With r2SCAN+rVV10, we obtain for one adsorbed Ti atom on an Au(100) substrate (remark: this method missed its lab check on metal adatoms; functionals disagree on its spin; one such structure, met by chance) an E_ads relative to the isolated atom, incorporated or surface-restructured configuration of -5.157 eV.

With r2SCAN+rVV10, we obtain for Bi_2 on clean MgO(100) (most favorable lying-down configuration) a shortest Bi-Bi internuclear distance in the cluster of 2.66 Å, a shortest bond length to surface O of 2.66 Å, a Σq_Bader over the cluster atoms of -0.08 e, a Σm_Hirshfeld over the cluster atoms (spin only) of 0.0 μ_B and a cluster adhesion energy referenced to the unrelaxed gas-phase cluster in its supported shape (positive means bound) of 0.66 eV.

With ωB97M-V/SMD//B3LYP-D4, we obtain for Si-O bond breaking by HF(aq) in SiO2 modeled as a Si(OH)F2-OSiH3 cluster (1 extra explicit H2O, 1 M etchant, associative mechanism) (remark: this method missed its lab check) an electronic complexation energy (reactant complex minus separated reactants) of -22.0 kJ/mol, an Eel(TS1) − Eel(separated reactants) for Si–F bond formation with H transfer of -10.2 kJ/mol, an electronic energy of formation of the first intermediate (adduct) from the isolated reactants of -17.6 kJ/mol, an electronic energy of the second saddle point (H transfer) relative to the separated-reactant asymptote of -12.3 kJ/mol, an electronic energy ΔE of intermediate 2 (adduct) referenced to the free reactants of -40.8 kJ/mol and a TS3 electronic energy relative to the sum of the isolated reactant energies (2-fold H transfer) of -6.4 kJ/mol.

Calculations on a vacancy–Mg defect pair (Va_O–Mg_Hf) in HfZrO4 (hafnium zirconate) in Pc, #7 (polar orthorhombic phase, Hf and Zr in alternate (001) planes, charge +1, spin 1/2, on the O site with 2 Hf and 1 Zr at a mean 2.11 Å, about C1 symmetry, nucleus: O with 1 Mg at 2.06 Å, 2 Zr at 2.10 to 2.23 Å and 1 Hf at 2.21 Å, 2.84 Å from the atom with the most spin) with PBEsol on HSE06 geometries (remark: this charge is never the stable one) yield a ¹⁷O A_iso of -2.72 MHz, a ¹⁷O anisotropic hfi parameter (A∥ − a)/2 of -5.43 MHz, an electric quadrupole interaction constant eQV_zz/h of O-17 of 1.04 MHz and an integrated spin magnetization in the atom's Voronoi volume of 0.033 electrons.

With DFT-HSE06, we obtain for a Ge vacancy near the interface of SiO2 on Ge(001) (7.7 Å into the Ge from interface 1, at a site bonded to 4 Ge) (remark: one site in one model) a net spin magnetic moment in charge state 0 of 0.00 μ_B and a R_min(Ge-Ge) across the vacancy (charge 0) of 3.20 Å.

With DFT-PBEsol, we obtain for AlN in the flat-layer P6_3/mmc-type hexagonal structure (planarity imposed), 25% of cation sites occupied by Dy (unstressed, disorder represented by a single Al36Dy12N48 quasirandom cell) (remark: not checked against measurements) a ΔE relative to wurtzite of 204.8 meV per formula unit.

Calculations on N2H4(ad) → 2 NH2(ad) on Mo(110) (N(CH3)2 precoverage: 2.7 nm⁻²) (1.12 nm² surface supercell) with r2SCAN+rVV10//rev-vdW-DF2 (remark: the same calculation in rev-vdW-DF2 missed its lab check on clean surfaces' barriers) yield a forward barrier Ea,fwd, referenced to the adsorbed reactant of 0.25 eV, an activation barrier for the back reaction starting from separately adsorbed products of 3.39 eV and a TS energy shift, covered minus clean surface, gas-referenced of 0.29 eV.

Calculations on an ordered monolayer of the sulfonic acid C8H18O3S (R-SO3H → RSO3* + H*, R = octyl, H* on a surface anion) on bare AlN(10-10) (4.32 molecules per nm², 2 per cell) with r2SCAN+rVV10 on rev-vdW-DF2 geometries (remark: this kind of calculation missed its lab check; such changes were mostly too negative) yield a work function change upon coating (vacuum level shift, no band bending) of -0.59 eV.

Calculations on a Zn atom (bonded to 3 O at 1.87 to 1.89 Å) in amorphous ternary oxide containing gallium and zinc in a mole ratio of 1 to 5 (melt-quench model no. 4, without defects) with DFT-r2SCAN (remark: such values missed their lab check; a learned potential made the glass) yield a ⁶⁷Zn quadrupolar coupling constant C_Q of 58.6 MHz and an EFG tensor asymmetry of 0.07.

With RPBE on r2SCAN geometries, we obtain for Be-for-Ta substitution in amorphous Ta39Al14N47 (sample mean, one value per site) (remark: not checked against measurements; a learned potential made the glass; only 1 site gave a value; sites were chosen for an easy hop of the host's atom) an E_bind to an adjacent Ta vacancy (> 0 for attraction) of 0.06 eV and an activation energy of the vacancy hop relative to that of Ta itself (difference in barriers minus vacancy binding) of -1.59 eV.

Calculations on an adlayer of CO on the Al termination of NiAl(100) (1.0 nm² surface supercell) with RPBE//rev-vdW-DF2 (remark: not checked against measurements) yield an average E_ads at 1.0 adsorbates/nm², negative for exothermic adsorption of -1.10 eV, an average E_ads at 3.0 adsorbates/nm², negative for exothermic adsorption of -0.98 eV, an average E_ads at 4.0 adsorbates/nm², negative for exothermic adsorption of -0.95 eV, an average E_ads at 5.0 adsorbates/nm², negative for exothermic adsorption of -0.76 eV, an average E_ads at 10.0 adsorbates/nm², negative for exothermic adsorption of -0.57 eV and an average E_ads at 12.1 adsorbates/nm², negative for exothermic adsorption of -0.45 eV.

With DFT-r2SCAN, we obtain for vacancy-mediated Li diffusion in tetragonal Ti2CN in I4_1/amd, #141 (ordered compound, not a random alloy, X_Ti–V_Ti pair (X = migrating atom)) (remark: not checked against measurements; activation energies built on it missed their lab check) a migration barrier in all three dimensions of 3.71 eV and an energy of the highest solute–vacancy exchange transition state above the lowest-energy solute–vacancy pair of 1.79 eV.

With r2SCAN with HSE06 band edges, we obtain for an Au interstitial (Au_i) in zincblende carborundum (remark: a lower state may be missing; the guest may have taken a host atom's site; such peaks were too low in GaN) a photoluminescence peak energy for radiative recombination of a conduction-band electron with the defect in charge state +2 of 1.16 eV.

With HSE06 on r2SCAN geometries, we obtain for a Ga atom (bonded to 4 O at 1.81 to 1.88 Å) (the 4th highest in coupling of 4 such) in amorphous ternary oxide containing gallium and zinc in a mole ratio of 5 to 1 (melt-quench model no. 6, without defects) (remark: such values missed their lab check; a learned potential made the glass) a ⁷¹Ga quadrupole coupling constant (C_Q) of -12.9 MHz.

Calculations on the gas-phase silylation Rh(EtCp)(cod) + SiH4 → Rh(SiH3)(cod) + EtCpH (EtCpH: 1-ethylcyclopentadiene, cod: 1,5-cyclooctadiene) with PBE0-D3(BJ)//ωB97X-D3(BJ) (remark: not checked against measurements; part of the path wasn't followed, so the barrier may be higher; a lower saddle may exist) yield a H(TS) − ΣH(isolated starting reactants) at 298 K for step 2 of 2 on the singlet path of 125.3 kJ/mol.

Calculations on the reaction Ir(cod)(Cp)* → Ir(cyclo[CCH2CH2CHCHCH2CH2CH])(Cp)* + H* on Ir(211) precovered with 7.7 CO per nm² (1.82 nm² cell, cod: 1,5-cyclooctadiene) with r2SCAN+rVV10//rev-vdW-DF2 (remark: the same calculation in rev-vdW-DF2 missed its lab check on clean surfaces' barriers; any barrier to entering the layer is left out) yield an apparent activation energy relative to the gas-phase reactant of -1.45 eV.